First-principles data

compound  symmetry  case  functional  remark  result
In on Hf's site near the interface of amorphous HfO2 on amorphous In3GaZn2O8  -  5.6 Å into the amorphous HfO2 from interface 2, at a site bonded to 6 O  HISS  one site in one model; a metastable level in HSE06; involves a charge at which the stack's own anions bond to each other; the same calculation in HSE06 missed its lab check  thermodynamic charge-state transition energy (+1/0) measured from the valence band top of amorphous In3GaZn2O8 1.87 eV
clean Au(111)  -  ordered monolayer of the sulfonic acid C18H38O3S (R-SO3H → RSO3* + ½ H2, R = octadecyl), molecules packed at 3.92 per nm², 2 to a cell  BEEF-vdW on rev-vdW-DF2 geometries  this kind of calculation missed its lab check; such changes were mostly too negative; without the herringbone reconstruction  overlayer-induced change in work function ΔW 0.13 eV
m-zirconium dioxide  -  arsenic incorporated on the oxygen sublattice, 4-fold Zr-coordinated O site, mean distance 2.21 Å, total magnetic moment 1 μB for q = +4 and 0 μB for q = +3  DFT-r2SCAN  it has rearranged away from the named sites; one charge is never the lowest (negative U)  offset ΔQ of the potential energy curve minima for charge states +4 and +3 1.88 amu^½ Å; peak atomic displacement for the +4/+3 charge-state pair 0.10 Å
gas-phase dissociative ionization e⁻ + Cu(nacnac)(OH2) → Cu(nacnac)⁺ + H2O + 2 e⁻  -  nacnac: N,N'-dimethyl-2,4-pentanediiminato  ωB97M-V//ωB97X-D3(BJ)  not checked against measurements  minimum energy thermochemically required for the reaction at 0 K 6.97 eV
SiIOCH(CH2N(CH3)2)(CH3)* → SiOCH(CH2N(CH3)2)(CH3)* + I* step on NiSi(010) (Ni/Si termination, axes b < a < c)  -  -  rev-vdW-DF2  -  dTS(Si-I), breaking bond 2.96 Å; TS imaginary mode frequency with a frozen slab (absolute value) 127 cm^-1; net QTAIM charge on the adsorbate in the transition state -0.36 e; ZPE difference between transition state and initial state 0.00 eV
titanium monosilicide  Pnma, no. 62  interstitial iridium  PBEsol on r2SCAN geometries  not checked against measurements  dissolution energy of Ir, referenced to bulk Ir 3.20 eV
silver at a Σ7 (0001) twist boundary in hexagonal close-packed ruthenium  -  solute in place of Ru, solute density per area 2.26 nm⁻²  LAK + Landauer transport  the same calculation in r2SCAN missed its lab check on pure metals' clean boundaries; the solute changed the boundary's structure; may not be converged  ΔRA relative to the clean boundary 0.049 fΩ m²; specific resistance 0.683 fΩ m²; ⟨R⟩, average electron reflection probability 53.6 %; Landauer conductance per unit cross-sectional area 0.7856 ×10¹⁵ S/m²
monoclinic (P21/c) ZrO2 with S on 1.56% of the anion sites  -  Zr32O63S cell at its equilibrium lattice parameters  DFT-HSE06  -  orientationally averaged static dielectric constant, clamped cell 20.1; ε_min^S (static, smallest principal value) 16.8; middle eigenvalue of the static dielectric tensor at fixed strain 20.8; largest principal static dielectric constant at fixed strain 22.8
uncovered GaAs(110)  -  band of the antisymmetric C-H stretch of CH3 bonded to N (the lower in wavenumber of 2 such; 2 modes per cell) at the reacting site after the step SiMe3(NMe2) → SiMe3* + NMe2*, simulation cell of 1.4 nm²  r2SCAN+rVV10  not checked against measurements; the product may have lower forms  surface-normal component of the infrared intensity per cell 62 km/mol
bixbyite indium(III) oxide  Ia-3, no. 206  cobalt incorporated on the indium sublattice, charge -1, spin 3/2, on the In site with 6 O at a mean 2.19 Å, about C2 symmetry, nucleus: O with 1 Co at 2.09 Å and 3 In at 2.16 to 2.19 Å, 2.09 Å from the atom with the most spin, mean of 2 alike  DD-PBE0 on HSE06 geometries  -  isotropic hyperfine interaction with the oxygen-17 nucleus -12.8 MHz; ¹⁷O dipolar hyperfine coupling T (A∥ = a_iso + 2T) -2.08 MHz; ¹⁷O nuclear quadrupole coupling e²Qq/h 1.34 MHz; local spin population from Voronoi analysis 0.039 electrons
surface reaction between adsorbed Rh(acac)3 and O yielding Rh(acac)2* and CH3C(O)2CHC(CH3)O* at Rh(211)  -  acac: acetylacetonate  rev-vdW-DF2  this method puts whole depositions too far uphill  reaction energy with each species adsorbed separately -1.46 eV
alpha-gallium(III) nitride  -  cadmium-zinc pair (Cd_Ga–Zn_Ga), overall spin moment 1 μB when the defect charge is -1, 0 μB when it is -2, metastable arrangement when it is -2  DFT-r2SCAN  the pair isn't bound at some charges; such energies were too low in their lab check  Eem for electron capture at q = -1 (vertical, if radiative) 1.11 eV; vertical defect-to-conduction-band transition energy, initial charge -2 1.69 eV; vertical photoluminescence energy for hole capture at charge -2 0.67 eV; vertical hole photoionization energy of the defect in charge state -1 1.25 eV
BCl3 adsorbate on chlorinated α-Al2O3(0001) with σ(terminal Cl) = 5.1 nm⁻² and σ(bridging OH) = 5.1 nm⁻²  -  molecular adsorption, coverage 0.73 nm⁻²  r2SCAN+rVV10  not checked against measurements  adsorption energy, defined as E(adsorbate/surface) − E(surface) − E(free adsorbate) -0.22 eV
bare monoclinic HfO2(001)  -  surface O atom (bonded to 2 Hf, and to In of the adsorbate; level with the adsorbate-free surface's top heavy atom) beside intact adsorbed InMe3, coverage 0.95 per nm²  r2SCAN ΔSCF on r2SCAN+rVV10 geometries  its lab check passed, but had no case like this; the surface is metastable, as it has a lower form  BE(O 1s) relative to E_vac of the surface prior to adsorption (single-line experimental calibration) 535.53 eV; O 1s CLS relative to the substrate component -0.51 eV; O 1s CLS in the initial-state approximation, relative to the substrate peak -0.46 eV; final-state contribution to the O 1s core-level shift relative to the substrate peak -0.05 eV
silicon-I  -  zinc-silicon pair (Zn_Si–Si_i), spin magnetic moments of 0 and 1 μB in charge states +2 and +1, respectively  DD-r2SCAN + one-dimensional multiphonon theory with HSE06 coupling  it has rearranged away from the named sites; other routes probably dominate; such values missed their lab check badly, and real capture can be far faster  σp (direct multiphonon, 300 K, q = +1) 7.7e-24 cm²
platinum dialuminide  Fm-3m, no. 225  cadmium incorporated on the aluminum sublattice, rich limits from the elemental reference phases or the onset of spontaneous vacancy formation, neglecting secondary compound phases  DFT-r2SCAN  not checked against measurements  dissolution energy of Cd from bulk Cd (Pt-rich) -0.11 eV; dissolution energy of Cd from bulk Cd (Al-rich) 1.34 eV